First-principles data

oxidative addition reaction IrCl3 + H2O → IrH(OH)Cl3 in the gas phase; ωB97X-D3(BJ); Ir Hirshfeld charge (first reactant): 0.28 e; length of the reacting O–H bond in the second reactant: 0.96 Å; O–H Mayer bond order in the second reactant (reacting bond): 1.00; Hirshfeld charge at the O center of the second reactant: -0.33 e